Computed values

compound	space group	case	method	largest principal value of the PBEsol BTE lattice thermal conductivity tensor at 300 K [W/(m K)]	directionally averaged isotopically pure lattice thermal conductivity κ$_{lat}$ at 300 K from the Boltzmann transport equation with the PBEsol functional [W/(m K)]	relative contribution of four-phonon processes to the scattering of heat-carrying modes at 300 K, from the Boltzmann transport equation with the PBEsol functional [%]	thermal-conductivity-weighted median phonon mean free path Λ$_{50}$ at 300 K (Boltzmann transport, PBEsol) [nm]	lattice thermal conductivity along the a axis at 300 K from the Boltzmann transport equation with the PBEsol functional [W/(m K)]	b-axis lattice thermal conductivity κ$_{lat}$ at 300 K (PBEsol, phonon BTE) [W/(m K)]
SrPb$_{4}$Se$_{5}$	I4/m	temperature: 300	PBEsol	1.76	1.50	11.0	21.2	1.37	1.37
Ag2MgGeTe4	I-4	temperature: 300	PBEsol	1.11	1.10	26.0	44.4	1.11	1.11
rock-salt MgS	Fm-3m	temperature: 300, grain: 20	PBEsol	17.61	18.47	20.2	18.6	17.61	17.61
Be2GeO4	Pnma	temperature: 300	PBEsol	49.44	43.21	2.1	128.7	49.44	37.85